r2SCAN predicts that Bi in place of Ge at the interface of NiGe(101) on Ge(111) (1.79×10¹⁴ per cm²) (remark: an idealized interface; this method failed its lab check) has a ΔSBH for electrons (doped − undoped) of 0.04 eV.
HSE06 gives N in place of Ge at the interface of NiGe(001) on Ge(001) (1.03×10¹⁴ per cm²) (remark: another sort of site lies lower; the Fermi level reaches a band edge; a coarse k-mesh; an idealized interface; the same calculation in r2SCAN failed its lab check) a ΔSBH for electrons (doped − undoped) of -0.15 eV.
r2SCAN gives Ga-doped NiSi(212)/Si(001) interface (Ga on Si site) (incorporated dose: 1.69x10^14 at/cm2) (remark: an idealized interface; this method failed its lab check) a ΔSBH for electrons (doped − undoped) of 0.00 eV.
r2SCAN predicts that Si-doped NiGe(212)/Ge(001) interface (Si on Ge site) (incorporated dose: 1.55x10^14 at/cm2) (remark: the Fermi level reaches a band edge; an idealized interface; this method failed its lab check) has a ΔSBH for electrons (doped − undoped) of 0.02 eV.